According to PBEsol on HSE06 geometries, Si on Hf's site next to Zr on Hf's site in HfO2 (Pca21) (charge +1, spin 1/2, about C1 symmetry, nucleus: Si with 6 O at 1.78 to 1.87 Å, part of the defect, 1.78 Å from the atom with the most spin) (remark: the electron may be partly the host's own) has a net spin on the atom (in its Voronoi cell) of -0.009 electrons.
According to HSE06 hybrid DFT, a complex of substitutional strontium on the hafnium site and substitutional strontium on the hafnium site in ordered Hf₀.₅Zr₀.₅O₂ (Pc) (polar orthorhombic phase, Hf and Zr in alternate (001) planes, charge -1, spin 1/2, about C1 symmetry, nucleus: Zr with 7 O at 2.03 to 2.38 Å, 2.11 Å from the atom with the most spin) (remark: this charge is never the stable one) has a net spin on the atom (in its Voronoi cell) of -0.013 electrons, a net s spin on the atom (in its PAW sphere) of -0.003 electrons, a net p spin on the atom (in its PAW sphere) of -0.001 electrons and a net d spin on the atom (in its PAW sphere) of -0.010 electrons.
At the r2SCAN on HSE06 geometries level, a complex of interstitial manganese and a gallium substitutional in Si (charge 0, spin 2, about Cs symmetry, nucleus: Si with 3 Si at 2.34 to 2.39 Å, 1 Ga at 2.45 Å and 1 Mn at 2.77 Å, 2.77 Å from the atom with the most spin) shows a net spin on the atom (in its Voronoi cell) of 0.021 electrons.
According to DD-PBE0 on HSE06 geometries, a complex of the oxygen vacancy and substitutional hafnium on the lanthanum site in hexagonal La₂O₃ (P3̄m1) (charge 0, spin 1/2, on the O site with 4 La at a mean 2.39 Å, about Cs symmetry, nucleus: Hf with 4 O at 2.04 to 2.19 Å, part of the defect, 3.49 Å from the atom with the most spin) (remark: this charge is never the stable one) has a net spin on the atom (in its Voronoi cell) of 0.076 electrons.
According to HSE06 hybrid DFT, Ge on Si's site next to Ge on Si's site in β-Si3N4 (P63/m) (charge -1, spin 1/2, about C1 symmetry, nucleus: Si with 4 N at 1.73 to 1.74 Å, 4.51 Å from the atom with the most spin) (remark: this charge is never the stable one) has a net spin on the atom (in its Voronoi cell) of 0.006 electrons, a net s spin on the atom (in its PAW sphere) of 0.002 electrons and a net p spin on the atom (in its PAW sphere) of 0.003 electrons.
According to HSE06 hybrid DFT, substitutional silicon on the phosphorus site in InP (indium phosphide) (charge 0, spin 1/2, about Cs symmetry, nucleus: In with 4 P at 2.56 to 2.57 Å, 6.47 Å from the atom with the most spin, mean of 2 alike) (remark: sensitive to the k-mesh) has a net spin on the atom (in its Voronoi cell) of 0.009 electrons, a net s spin on the atom (in its PAW sphere) of -0.001 electrons, a net p spin on the atom (in its PAW sphere) of 0.011 electrons and a net d spin on the atom (in its PAW sphere) of 0.004 electrons.
At the HSE06 hybrid DFT level, As on Si's site next to vanadium (V, which isn't a vacancy) on Si's site in 4H-SiC (P63mc) (4H polytype, charge 0, spin 1, on the hexagonal site of Si and the quasi-cubic site of Si, about Cs symmetry, nucleus: Si with 4 C at 1.83 to 1.91 Å, 3.1 Å from the atom with the most spin, mean of 2 alike) shows a net spin on the atom (in its Voronoi cell) of 0.008 electrons, a net s spin on the atom (in its PAW sphere) of 0.003 electrons, a net p spin on the atom (in its PAW sphere) of 0.004 electrons and a net d spin on the atom (in its PAW sphere) of -0.001 electrons.
According to HSE06 hybrid DFT, substitutional osmium on the magnesium site in MgO (magnesium oxide) (charge -1, spin 1/2, about D4h symmetry, nucleus: Os with 6 O at 2.19 to 2.43 Å, part of the defect and with the most spin) has a net spin on the atom (in its Voronoi cell) of 0.716 electrons, a net s spin on the atom (in its PAW sphere) of 0.183 electrons, a net p spin on the atom (in its PAW sphere) of 0.003 electrons, a net d spin on the atom (in its PAW sphere) of 0.654 electrons and a net f spin on the atom (in its PAW sphere) of -0.003 electrons.
According to PBEsol on HSE06 geometries, substitutional silicon on the phosphorus site in GaP (gallium phosphide) (charge 0, spin 1/2, about Cs symmetry, nucleus: P with 4 Ga at 2.35 to 2.38 Å, 3.84 Å from the atom with the most spin) (remark: probably depends on the cell's size; sensitive to the k-mesh) has a net spin on the atom (in its Voronoi cell) of 0.023 electrons.
According to r2SCAN on HSE06 geometries, B on Si's site next to N on O's site in HfSiO4 (I41/amd) (charge +3, spin 1/2, about C1 symmetry, nucleus: Si with 4 O at 1.62 to 1.64 Å, 3.06 Å from the atom with the most spin) has a net spin on the atom (in its Voronoi cell) of 0.001 electrons.
According to PBEsol on HSE06 geometries, substitutional chromium on the silicon site in sinoite (Si₂N₂O) (charge +1, spin 1/2, about C1 symmetry, nucleus: Si with 1 O at 1.61 Å and 3 N at 1.71 to 1.76 Å, 2.97 Å from the atom with the most spin) has a net spin on the atom (in its Voronoi cell) of 0.005 electrons.
According to DD-PBE0 on HSE06 geometries, C on Ge's site next to a vacancy of Ge in diamond-cubic Ge (Fd-3m) (at the measured lattice, charge -2, spin 1, about Cs symmetry, nucleus: Ge with 4 Ge at 2.44 to 2.48 Å, 3.55 Å from the atom with the most spin) has a net spin on the atom (in its Voronoi cell) of 0.036 electrons.